Computed values

| Compound | System | Theory | Remark | Energy of the segregated solute minus that at its most stable site in bulk Mo [eV] |
|---|---|---|---|---|
| Sn diffusion along the coincidence interface between Mo (110) and the Ti-terminated (111) face of TiN | surface cell ratio 14:13, misorientation 0.8°, ε1 = 0.2% and ε2 = -2.7% in TiN | r²SCAN | this method missed its lab check; an idealized interface | -0.75 |
| Ta diffusion along the Σ3 (112)[1-10] symmetric tilt grain boundary in bcc Mo | - | RPBE | the same calculation in r2SCAN missed its lab check | 0.03 |
| C diffusion along the coincidence interface of Mo(110) with Si-terminated 3C-SiC(111) | surface cell ratio 6:5, misorientation 19.5°, ε1 = 2.3% and ε2 = 0.2% in SiC | GGA-PBEsol | the same calculation in r2SCAN missed its lab check; an idealized interface | -1.55 |
| O diffusion along the coincidence interface of Mo(110) with Ru(0001) | matched at 15:16 surface cells, rotated by 24.7°, Ru strained by 3% and 0.9% | RPBE | the same calculation in r2SCAN missed its lab check; an idealized interface | -0.93 |